DFT results

Formula; Case; Theory; Electron affinity χ [eV]
In2Ga6Se7S; Te replacing Se (site 1 of 7) in a sheet, 1 out of 14; r2SCAN; 3.86